Simulation summary

C₆H₈Cl₂CuN₂ (No. 12) by r²SCAN+rVV10 -> field gradient Vzz (N) -6.16 ×10²¹ V/m², field gradient's asymmetry (N) 0.37, quadrupole coupling size (N) 3.04 MHz, highest NQR line (N) 2.57 MHz, field gradient Vzz (Cu) -10.4 ×10²¹ V/m², field gradient's asymmetry (Cu) 0.32
Hf₂TiNi₃PdAs₄ (No. 6) by r²SCAN -> field gradient Vzz (Ti) -1.68 ×10²¹ V/m², field gradient's asymmetry (Ti) 0.71, quadrupole coupling size (Ti) 10.1 MHz, highest NQR line (Ti) 2.04 MHz
TlHgScF₆ (No. 149) by r²SCAN -> field gradient Vzz (F) 4.78 ×10²¹ V/m², field gradient's asymmetry (F) 0.82
Na2Be2F7 (C2/m) by r²SCAN -> field gradient Vzz (Na) -1.44 ×10²¹ V/m², field gradient's asymmetry (Na) 0.93, quadrupole coupling size (Na) 3.63 MHz, highest NQR line (Na) 2.06 MHz, field gradient Vzz (Be) -0.48 ×10²¹ V/m², field gradient's asymmetry (Be) 0.94
La3N2Cl (P63/mmc) by r²SCAN -> field gradient Vzz (N) 0.85 ×10²¹ V/m², field gradient's asymmetry (N) 0.00, quadrupole coupling size (N) 0.422 MHz, highest NQR line (N) 0.316 MHz, field gradient Vzz (Cl) 2.63 ×10²¹ V/m², field gradient's asymmetry (Cl) 0.00
Ba₂Pd₃SnSb₄ (No. 115) by r²SCAN+rVV10 -> field gradient Vzz (Ba) -2.50 ×10²¹ V/m², field gradient's asymmetry (Ba) 0.44, quadrupole coupling size (Ba) 14.2 MHz, highest NQR line (Ba) 7.34 MHz, field gradient Vzz (Sn) -14.9 ×10²¹ V/m², field gradient's asymmetry (Sn) 0.00
Sc₈CoAu₂ (No. 12) by r²SCAN -> field gradient Vzz (Co) -2.93 ×10²¹ V/m², field gradient's asymmetry (Co) 0.53, quadrupole coupling size (Co) 29.8 MHz, highest NQR line (Co) 6.19 MHz
tin niobate (SnNb₂O₆) (No. 15) by r²SCAN -> field gradient Vzz (Sn) -19.8 ×10²¹ V/m², field gradient's asymmetry (Sn) 0.23, field gradient Vzz (Nb) 5.74 ×10²¹ V/m², field gradient's asymmetry (Nb) 0.26, quadrupole coupling size (Nb) 44.4 MHz, highest NQR line (Nb) 7.36 MHz
Ba₃SeS₂ (No. 71) by r²SCAN+rVV10 -> field gradient Vzz (Se) -0.92 ×10²¹ V/m², field gradient's asymmetry (Se) 0.97, field gradient Vzz (S) 0.29 ×10²¹ V/m², field gradient's asymmetry (S) 0.55, quadrupole coupling size (S) 0.489 MHz, highest NQR line (S) 0.257 MHz
Ti₃Si (No. 82) by r²SCAN -> field gradient Vzz (Si) 1.47 ×10²¹ V/m², field gradient's asymmetry (Si) 0.31
FeNiSb₄ (No. 10) by r²SCAN -> field gradient Vzz (Fe) -7.74 ×10²¹ V/m², field gradient's asymmetry (Fe) 0.74, field gradient Vzz (Ni) -2.15 ×10²¹ V/m², field gradient's asymmetry (Ni) 0.42, quadrupole coupling size (Ni) 8.41 MHz, highest NQR line (Ni) 4.32 MHz
Sc₂Zn₆Si₃ (No. 189) by r²SCAN -> field gradient Vzz (Sc) -1.24 ×10²¹ V/m², field gradient's asymmetry (Sc) 0.00, quadrupole coupling size (Sc) 6.59 MHz, highest NQR line (Sc) 1.41 MHz, field gradient Vzz (Si) 0.86 ×10²¹ V/m², field gradient's asymmetry (Si) 0.85